First-principles data

Compound, Space group, System, Method, Total magnetic moment per atom [μB/atom]
Fe3CoPdNi, Amm2, -, DFT (PBE), 1.77
CoNiGeSi, Pmm2, -1.5% uniaxial deformation along [100], DFT (PBEsol), 0.10
W2MoReS8, P-6m2, +4.5% [1-100]/[0001] shear strain, DFT-LDA, 0.00
HfTaTi2O8, Pmmm, -, r2SCAN meta-GGA, 0.07